| Crystal | Case | Functional | Remark | C_Q(¹⁷O) [MHz] |
|---|---|---|---|---|
| low-density amorphous InGaZnO4 (5.24 g/cm³) | O atom (bonded to 1 In, 1 Ga and 1 Zn at 1.85 to 2.08 Å), defect-free, melt-quenched sample 4 | HSE06 on r2SCAN geometries | such values missed their lab check; a learned potential made the glass | 5.70 |